Calculated properties

Cl2NbS2 in C2/m, #12, neutral S-on-Cl antisite, 30-atom cell, from the pure elements / vdW-DF-cx (remark: doubtful: it includes the strain energy of another functional's geometry) / ΔEf: 1.70 eV
BiSbSr4 in I4mm, #107 / DFT (LDA) / ΔHf: -0.88 eV atom⁻¹